Relaxed structures from a DFT study of interstitial Au at the 1/2⟨110⟩ 60° dislocation in Au (Fm-3m)

They can include metastable forms and reference structures, such as a clean host or a free molecule. Learned potentials proposed many of the starting structures, and made any amorphous part.

The defect in the dipole's cell (Au631), relaxed in PBEsol with the first 420 atoms held:
631
Lattice="43.9403 0 -0.7218 1.2405 28.2963 0.7132 0 0 8.6613" pbc="T T T"
Au 25.762 1.048 -0.359
Au 20.598 1.246 -0.286
Au 27.482 3.318 -0.309
Au 22.343 3.484 -0.265
Au 42.462 10.467 -0.264
Au 29.203 5.614 -0.243
Au 34.266 5.583 -0.192
Au 24.117 5.735 -0.234
Au 30.933 7.942 -0.177
Au 25.957 8.037 -0.189
Au 40.888 8.031 -0.162
Au 37.557 10.347 -0.157
Au 39.33 5.637 -0.109
Au 35.922 7.942 -0.146
Au 32.637 10.303 -0.128
Au 27.719 10.375 -0.126
Au 29.42 12.727 -0.066
Au 24.541 12.894 -0.036
Au 26.217 15.231 0.034
Au 21.354 15.452 0.074
Au 23.052 17.79 0.144
Au 24.841 20.127 0.2
Au 19.93 20.302 0.224
Au 3.418 10.666 0.269
Au 21.758 22.606 0.272
Au 23.527 24.86 0.304
Au 25.272 27.098 0.326
Au 1.867 8.208 0.388
Au 20.11 27.293 0.397
Au 0.494 5.775 0.713
Au 2.457 1.239 0.805
Au 4.097 3.591 0.917
Au 23.183 1.144 1.118
Au 7.662 1.351 1.085
Au 30.035 3.273 1.136
Au 18.012 1.334 1.193
Au 12.848 1.4 1.218
Au 24.919 3.391 1.15
Au 19.751 3.582 1.217
Au 31.735 5.588 1.218
Au 26.666 5.664 1.198
Au 21.545 5.822 1.233
Au 5.761 5.899 1.224
Au 43.357 8.107 1.224
Au 40.011 10.398 1.245
Au 9.334 3.659 1.262
Au 14.542 3.7 1.284
Au 36.798 5.597 1.295
Au 16.305 5.97 1.303
Au 33.429 7.931 1.283
Au 28.44 7.978 1.257
Au 38.409 7.977 1.301
Au 23.492 8.119 1.263
Au 18.646 8.322 1.307
Au 30.175 10.324 1.317
Au 35.1 10.313 1.308
Au 25.274 10.454 1.323
Au 41.872 5.698 1.374
Au 11.007 5.981 1.366
Au 9.122 8.33 1.445
Au 13.89 8.419 1.369
Au 20.42 10.669 1.357
Au 15.572 10.831 1.417
Au 31.869 12.694 1.362
Au 26.977 12.796 1.392
Au 22.11 13.006 1.426
Au 10.721 10.801 1.496
Au 12.356 13.234 1.533
Au 17.24 13.196 1.471
Au 28.654 15.142 1.455
Au 23.786 15.341 1.499
Au 18.917 15.545 1.533
Au 5.866 10.718 1.619
Au 7.485 13.149 1.627
Au 9.132 15.587 1.625
Au 14.023 15.634 1.564
Au 25.477 17.678 1.568
Au 20.619 17.889 1.6
Au 10.79 18.008 1.618
Au 15.715 18.008 1.606
Au 7.477 20.34 1.625
Au 12.456 20.394 1.639
Au 9.081 22.722 1.625
Au 7.237 27.334 1.633
Au 4.296 8.295 1.67
Au 4.246 15.476 1.737
Au 5.88 17.917 1.686
Au 22.399 20.224 1.661
Au 17.445 20.357 1.665
Au 24.326 22.521 1.693
Au 14.144 22.739 1.703
Au 19.211 22.674 1.725
Au 26.117 24.762 1.71
Au 10.732 25.063 1.705
Au 0.971 10.565 1.813
Au 2.598 13.026 1.765
Au 20.953 24.951 1.775
Au 15.841 25.058 1.786
Au 22.688 27.201 1.808
Au 12.407 27.382 1.825
Au 17.54 27.356 1.858
Au 1.488 3.501 2.22
Au 3.093 5.848 2.314
Au 5.052 1.319 2.366
Au 25.762 1.048 2.528
Au 20.598 1.246 2.601
Au 10.262 1.38 2.627
Au 27.482 3.318 2.578
Au 22.343 3.484 2.622
Au 6.723 3.623 2.591
Au 29.203 5.614 2.644
Au 42.462 10.467 2.623
Au 15.429 1.388 2.66
Au 11.938 3.695 2.737
Au 17.148 3.66 2.698
Au 34.266 5.583 2.695
Au 24.117 5.735 2.653
Au 18.942 5.908 2.709
Au 30.933 7.942 2.711
Au 35.922 7.942 2.741
Au 25.957 8.037 2.698
Au 40.888 8.031 2.725
Au 21.054 8.219 2.725
Au 37.557 10.347 2.73
Au 39.33 5.637 2.779
Au 8.383 5.939 2.796
Au 13.651 5.997 2.784
Au 11.514 8.386 2.846
Au 16.263 8.397 2.781
Au 32.637 10.303 2.759
Au 27.719 10.375 2.761
Au 22.843 10.556 2.78
Au 17.998 10.77 2.828
Au 29.42 12.727 2.821
Au 13.146 10.839 2.897
Au 24.541 12.894 2.851
Au 19.678 13.114 2.891
Au 14.798 13.238 2.943
Au 26.217 15.231 2.922
Au 6.713 8.3 2.967
Au 8.297 10.752 2.992
Au 9.92 13.196 3.019
Au 21.354 15.452 2.961
Au 11.576 15.624 3.033
Au 16.472 15.608 2.99
Au 23.052 17.79 3.031
Au 18.173 17.963 3.049
Au 6.548 22.679 3.028
Au 5.044 13.1 3.134
Au 6.69 15.538 3.118
Au 8.333 17.971 3.086
Au 13.252 18.023 3.052
Au 24.841 20.127 3.087
Au 19.93 20.302 3.111
Au 9.963 20.378 3.069
Au 14.952 20.387 3.098
Au 11.613 22.74 3.112
Au 8.168 25.039 3.072
Au 3.418 10.666 3.156
Au 21.758 22.606 3.159
Au 16.676 22.719 3.165
Au 23.527 24.86 3.191
Au 18.393 25.019 3.232
Au 13.289 25.069 3.204
Au 25.272 27.098 3.213
Au 9.827 27.364 3.191
Au 1.867 8.208 3.275
Au 20.11 27.293 3.284
Au 14.975 27.384 3.3
Au 0.494 5.775 3.6
Au 2.457 1.239 3.692
Au 4.097 3.591 3.804
Au 23.183 1.144 4.005
Au 7.662 1.351 3.972
Au 30.035 3.273 4.023
Au 24.919 3.391 4.037
Au 18.012 1.334 4.08
Au 12.848 1.4 4.105
Au 19.751 3.582 4.104
Au 9.334 3.659 4.149
Au 31.735 5.588 4.105
Au 26.666 5.664 4.085
Au 21.545 5.822 4.12
Au 5.761 5.899 4.111
Au 28.44 7.978 4.144
Au 43.357 8.107 4.111
Au 40.011 10.398 4.132
Au 14.542 3.7 4.171
Au 36.798 5.597 4.182
Au 16.305 5.97 4.191
Au 33.429 7.931 4.17
Au 38.409 7.977 4.188
Au 23.492 8.119 4.15
Au 18.646 8.322 4.194
Au 30.175 10.324 4.204
Au 35.1 10.313 4.195
Au 25.274 10.454 4.21
Au 20.42 10.669 4.245
Au 31.869 12.694 4.249
Au 41.872 5.698 4.261
Au 11.007 5.981 4.253
Au 9.122 8.33 4.332
Au 13.89 8.419 4.257
Au 15.572 10.831 4.304
Au 26.977 12.796 4.279
Au 22.11 13.006 4.313
Au 28.654 15.142 4.342
Au 10.721 10.801 4.383
Au 12.356 13.234 4.42
Au 17.24 13.196 4.358
Au 23.786 15.341 4.386
Au 18.917 15.545 4.42
Au 5.866 10.718 4.506
Au 7.485 13.149 4.514
Au 9.132 15.587 4.512
Au 14.023 15.634 4.451
Au 25.477 17.678 4.455
Au 20.619 17.889 4.487
Au 10.79 18.008 4.505
Au 15.715 18.008 4.493
Au 22.399 20.224 4.548
Au 7.477 20.34 4.512
Au 12.456 20.394 4.526
Au 9.081 22.722 4.512
Au 7.237 27.334 4.52
Au 4.296 8.295 4.557
Au 4.246 15.476 4.624
Au 5.88 17.917 4.573
Au 17.445 20.357 4.552
Au 24.326 22.521 4.58
Au 14.144 22.739 4.59
Au 19.211 22.674 4.612
Au 26.117 24.762 4.597
Au 10.732 25.063 4.592
Au 0.971 10.565 4.7
Au 2.598 13.026 4.652
Au 20.953 24.951 4.662
Au 15.841 25.058 4.673
Au 22.688 27.201 4.695
Au 12.407 27.382 4.712
Au 17.54 27.356 4.746
Au 1.488 3.501 5.107
Au 3.093 5.848 5.201
Au 5.052 1.319 5.253
Au 25.762 1.048 5.415
Au 20.598 1.246 5.488
Au 10.262 1.38 5.514
Au 15.429 1.388 5.547
Au 27.482 3.318 5.465
Au 22.343 3.484 5.51
Au 6.723 3.623 5.478
Au 29.203 5.614 5.531
Au 24.117 5.735 5.54
Au 42.462 10.467 5.51
Au 11.938 3.695 5.624
Au 17.148 3.66 5.586
Au 34.266 5.583 5.582
Au 18.942 5.908 5.596
Au 30.933 7.942 5.598
Au 35.922 7.942 5.628
Au 25.957 8.037 5.586
Au 40.888 8.031 5.612
Au 21.054 8.219 5.612
Au 32.637 10.303 5.647
Au 37.557 10.347 5.617
Au 27.719 10.375 5.648
Au 39.33 5.637 5.666
Au 8.383 5.94 5.683
Au 13.651 5.997 5.671
Au 11.514 8.386 5.733
Au 16.263 8.397 5.668
Au 22.843 10.556 5.667
Au 17.998 10.77 5.715
Au 29.42 12.727 5.709
Au 24.541 12.894 5.738
Au 13.145 10.839 5.784
Au 19.678 13.114 5.778
Au 14.798 13.238 5.83
Au 26.217 15.231 5.809
Au 21.354 15.452 5.848
Au 6.713 8.3 5.855
Au 8.297 10.752 5.879
Au 9.92 13.196 5.906
Au 11.576 15.624 5.92
Au 16.472 15.608 5.877
Au 23.052 17.79 5.918
Au 13.252 18.023 5.939
Au 18.173 17.963 5.936
Au 6.548 22.679 5.916
Au 3.418 10.666 6.043
Au 5.044 13.1 6.021
Au 6.69 15.538 6.005
Au 8.333 17.971 5.973
Au 24.841 20.127 5.974
Au 19.93 20.302 5.998
Au 9.963 20.378 5.956
Au 14.952 20.387 5.985
Au 21.758 22.606 6.046
Au 11.613 22.74 5.999
Au 8.168 25.039 5.959
Au 16.676 22.719 6.052
Au 23.527 24.86 6.078
Au 18.393 25.019 6.119
Au 13.289 25.069 6.091
Au 25.272 27.098 6.1
Au 9.827 27.364 6.078
Au 1.867 8.208 6.162
Au 20.11 27.293 6.171
Au 14.975 27.384 6.187
Au 0.494 5.775 6.487
Au 2.457 1.239 6.579
Au 4.097 3.591 6.692
Au 23.183 1.144 6.893
Au 7.662 1.351 6.859
Au 30.035 3.273 6.91
Au 24.919 3.391 6.925
Au 18.012 1.334 6.968
Au 12.848 1.4 6.992
Au 19.751 3.582 6.991
Au 9.334 3.659 7.037
Au 31.735 5.588 6.992
Au 26.666 5.664 6.973
Au 21.545 5.822 7.007
Au 5.761 5.899 6.998
Au 28.44 7.978 7.031
Au 23.492 8.119 7.038
Au 43.357 8.107 6.999
Au 40.011 10.398 7.019
Au 14.542 3.7 7.058
Au 36.798 5.597 7.069
Au 41.872 5.698 7.149
Au 11.007 5.981 7.14
Au 16.305 5.97 7.078
Au 33.429 7.931 7.057
Au 38.409 7.977 7.075
Au 18.646 8.322 7.081
Au 13.89 8.419 7.144
Au 30.175 10.324 7.091
Au 35.1 10.313 7.083
Au 25.274 10.454 7.098
Au 20.42 10.669 7.131
Au 31.869 12.694 7.136
Au 9.122 8.33 7.219
Au 15.572 10.831 7.191
Au 26.977 12.796 7.167
Au 22.11 13.006 7.2
Au 17.24 13.196 7.245
Au 28.654 15.142 7.23
Au 10.721 10.801 7.27
Au 12.356 13.234 7.307
Au 23.786 15.341 7.274
Au 18.917 15.545 7.307
Au 14.023 15.634 7.338
Au 25.477 17.678 7.343
Au 4.296 8.295 7.444
Au 5.866 10.718 7.393
Au 7.485 13.149 7.402
Au 9.132 15.587 7.399
Au 20.619 17.889 7.374
Au 10.79 18.008 7.392
Au 15.715 18.008 7.38
Au 22.399 20.224 7.435
Au 7.477 20.34 7.399
Au 12.456 20.394 7.413
Au 17.445 20.357 7.439
Au 9.081 22.722 7.399
Au 7.237 27.334 7.407
Au 2.598 13.026 7.539
Au 4.246 15.476 7.511
Au 5.88 17.917 7.461
Au 24.326 22.521 7.468
Au 14.144 22.739 7.477
Au 19.211 22.674 7.499
Au 26.117 24.762 7.485
Au 20.953 24.951 7.549
Au 10.732 25.063 7.479
Au 0.971 10.565 7.586
Au 15.841 25.058 7.56
Au 22.688 27.201 7.582
Au 12.407 27.382 7.599
Au 17.54 27.356 7.633
Au 1.488 3.502 7.994
Au 5.052 1.319 8.14
Au 3.093 5.848 8.088
Au 10.262 1.38 8.401
Au 15.429 1.388 8.434
Au 6.723 3.623 8.365
Au 11.938 3.695 8.511
Au 17.148 3.66 8.472
Au 18.942 5.908 8.483
Au 21.054 8.219 8.499
Au 8.383 5.939 8.569
Au 13.651 5.997 8.558
Au 11.514 8.386 8.62
Au 16.263 8.397 8.555
Au 22.843 10.556 8.554
Au 17.998 10.77 8.602
Au 6.713 8.3 8.741
Au 13.146 10.839 8.671
Au 19.678 13.114 8.665
Au 14.798 13.238 8.717
Au 8.297 10.752 8.766
Au 9.92 13.196 8.793
Au 11.576 15.624 8.807
Au 16.472 15.608 8.764
Au 13.252 18.023 8.826
Au 18.173 17.963 8.823
Au 9.963 20.378 8.843
Au 6.548 22.679 8.802
Au 8.168 25.039 8.846
Au 5.044 13.1 8.908
Au 6.69 15.538 8.892
Au 8.333 17.971 8.86
Au 14.952 20.387 8.872
Au 11.613 22.74 8.886
Au 16.676 22.719 8.939
Au 18.393 25.019 9.006
Au 13.289 25.069 8.977
Au 9.827 27.364 8.965
Au 14.975 27.384 9.074
Au 30.916 0.961 -0.386
Au 32.6 3.258 -0.27
Au 44.099 12.921 -0.327
Au 36.071 0.924 -0.207
Au 39.214 12.762 -0.191
Au 40.87 15.19 -0.224
Au 41.222 1.084 -0.05
Au 37.705 3.276 -0.133
Au 34.317 12.684 -0.104
Au 35.984 15.084 -0.1
Au 37.628 17.509 -0.099
Au 42.84 3.426 -0.022
Au 31.093 15.085 -0.018
Au 32.767 17.456 0.011
Au 34.468 19.86 0.027
Au 27.907 17.561 0.094
Au 29.675 19.915 0.13
Au 33.893 24.641 0.146
Au 31.679 22.294 0.169
Au 26.804 22.409 0.217
Au 28.69 24.717 0.233
Au 35.636 26.922 0.301
Au 30.446 26.982 0.253
Au 39.268 24.746 0.515
Au 40.858 27.049 0.622
Au 44.456 24.862 0.753
Au 43.024 22.469 0.888
Au 33.494 0.936 1.111
Au 28.335 0.995 1.057
Au 35.158 3.245 1.244
Au 41.659 12.828 1.189
Au 43.308 15.283 1.151
Au 41.636 19.999 1.178
Au 38.625 0.973 1.333
Au 36.766 12.714 1.303
Au 38.427 15.129 1.286
Au 40.065 17.551 1.263
Au 40.257 3.337 1.368
Au 33.54 15.067 1.387
Au 35.2 17.468 1.403
Au 36.846 19.916 1.42
Au 38.491 22.291 1.352
Au 43.801 1.165 1.455
Au 30.338 17.491 1.499
Au 32.082 19.863 1.531
Au 2.087 27.206 1.476
Au 27.265 19.988 1.608
Au 29.253 22.345 1.631
Au 34.137 22.272 1.569
Au 4.052 22.618 1.582
Au 36.536 24.583 1.589
Au 31.28 24.682 1.637
Au 5.622 24.993 1.561
Au 2.558 20.194 1.721
Au 33.041 26.947 1.678
Au 27.854 27.029 1.732
Au 0.991 17.745 1.823
Au 38.23 26.894 1.965
Au 41.868 24.789 2.129
Au 43.429 27.123 2.142
Au 30.914 0.965 2.496
Au 44.058 20.102 2.525
Au 32.598 3.263 2.613
Au 44.099 12.921 2.56
Au 42.496 17.646 2.629
Au 40.794 22.314 2.581
Au 36.062 0.911 2.68
Au 39.213 12.763 2.697
Au 40.87 15.191 2.665
Au 41.189 1.053 2.84
Au 37.701 3.271 2.754
Au 34.317 12.684 2.781
Au 35.983 15.084 2.784
Au 37.631 17.503 2.779
Au 39.233 19.94 2.785
Au 42.83 3.416 2.865
Au 31.093 15.084 2.868
Au 32.768 17.45 2.898
Au 34.472 19.857 2.934
Au 27.907 17.56 2.981
Au 29.673 19.912 3.013
Au 31.706 22.296 3.031
Au 1.57 22.548 3.034
Au 33.883 24.651 3.048
Au 3.075 24.934 2.959
Au 4.669 27.279 2.985
Au 5.012 20.272 3.105
Au 36.501 22.287 3.15
Au 26.796 22.408 3.101
Au 28.687 24.72 3.118
Au 30.445 26.987 3.139
Au 1.804 15.386 3.246
Au 3.433 17.837 3.192
Au 35.626 26.909 3.173
Au 39.137 24.458 3.419
Au 40.778 26.956 3.513
Au 44.46 24.87 3.636
Au 28.336 0.994 3.946
Au 43.139 22.445 3.883
Au 33.484 0.953 3.988
Au 43.307 15.284 4.039
Au 35.157 3.25 4.128
Au 41.658 12.83 4.078
Au 41.641 20.011 4.109
Au 38.62 0.957 4.212
Au 36.766 12.712 4.189
Au 38.426 15.13 4.173
Au 40.063 17.56 4.152
Au 43.79 1.157 4.339
Au 40.255 3.332 4.252
Au 33.538 15.059 4.274
Au 35.196 17.446 4.29
Au 36.851 19.874 4.326
Au 30.337 17.489 4.386
Au 32.069 19.858 4.412
Au 5.624 24.994 4.448
Au 2.082 27.209 4.362
Au 27.261 19.987 4.495
Au 29.239 22.342 4.499
Au 34.135 22.277 4.488
Au 4.058 22.619 4.467
Au 31.27 24.684 4.52
Au 2.559 20.195 4.607
Au 36.48 24.629 4.552
Au 27.853 27.028 4.621
Au 33.032 26.962 4.563
Au 0.992 17.745 4.711
Au 38.229 26.867 4.818
Au 41.847 24.738 5.004
Au 43.408 27.1 5.026
Au 40.402 22.394 5.308
Au 30.915 0.963 5.388
Au 44.099 12.922 5.448
Au 44.071 20.101 5.43
Au 32.599 3.26 5.505
Au 42.497 17.648 5.517
Au 36.069 0.934 5.555
Au 37.705 3.277 5.637
Au 39.213 12.763 5.583
Au 40.867 15.198 5.552
Au 41.2 1.058 5.721
Au 42.833 3.419 5.749
Au 34.317 12.682 5.669
Au 35.983 15.076 5.674
Au 37.632 17.49 5.673
Au 39.217 19.957 5.653
Au 31.092 15.082 5.756
Au 32.763 17.444 5.786
Au 34.458 19.842 5.804
Au 3.079 24.938 5.845
Au 27.907 17.561 5.868
Au 29.667 19.913 5.9
Au 31.641 22.286 5.891
Au 37.532 22.35 5.855
Au 33.876 24.678 5.932
Au 4.669 27.281 5.871
Au 5.012 20.272 5.991
Au 26.803 22.408 5.992
Au 1.61 22.543 5.961
Au 28.687 24.714 6.005
Au 30.445 26.982 6.03
Au 1.805 15.385 6.133
Au 3.434 17.837 6.079
Au 35.62 26.966 6.058
Au 39.174 24.622 6.335
Au 40.812 26.98 6.392
Au 44.453 24.852 6.52
Au 42.983 22.474 6.687
Au 28.336 0.994 6.832
Au 33.493 0.943 6.889
Au 43.307 15.285 6.925
Au 35.158 3.249 7.018
Au 41.659 12.829 6.962
Au 40.062 17.563 7.042
Au 41.624 20.029 6.969
Au 38.635 0.987 7.095
Au 40.262 3.341 7.138
Au 36.766 12.711 7.077
Au 38.426 15.129 7.063
Au 36.848 19.89 7.148
Au 43.808 1.168 7.224
Au 33.538 15.061 7.163
Au 35.197 17.454 7.178
Au 2.083 27.203 7.246
Au 30.336 17.492 7.274
Au 32.066 19.867 7.302
Au 34.007 22.256 7.257
Au 5.624 24.996 7.335
Au 27.263 19.988 7.384
Au 29.253 22.344 7.404
Au 4.068 22.618 7.366
Au 31.275 24.668 7.409
Au 36.505 24.673 7.365
Au 2.567 20.191 7.503
Au 27.854 27.027 7.507
Au 33.034 26.955 7.461
Au 0.994 17.743 7.599
Au 38.232 26.947 7.705
Au 41.882 24.788 7.905
Au 43.448 27.123 7.909
Au 40.491 22.406 8.116
Au 44.057 20.107 8.3
Au 42.497 17.645 8.4
Au 39.22 19.947 8.516
Au 36.347 22.242 8.501
Au 3.073 24.932 8.732
Au 1.555 22.548 8.815
Au 4.668 27.278 8.759
Au 5.016 20.27 8.882
Au 1.805 15.384 9.021
Au 3.434 17.835 8.967
